DFT results

Task: estimate the r²SCAN result for BaInO in P4/mmm, No. 123.
Answer: shear modulus of elasticity 25 GPa and modulus of elasticity 66 GPa

Q: What does r2SCAN+U give for CuBe4O4F in P3m1, No. 156?
A: The shear modulus of elasticity is 66 GPa and the modulus of elasticity is 178 GPa.